Computed values

* Si(100)-(2×1) surface with all dimers doubly occupied by Cl (one per dimer atom), recoil ejection of SiCl from the surface, whole-group recoil of SiCl (3 Si-Si bonds to the surface, Si depth 1.94 Å below the highest atom), polar angle 50° from the outward normal, random unblocked azimuth, 1.18 nm² cell, 0 K: r²SCAN+rVV10 on r²SCAN geometries (remark: the same calculation in r2SCAN missed its lab check on differences between elements' cohesive energies) frozen-fragment dissociation energy for loss of neutral SiCl 6.50 eV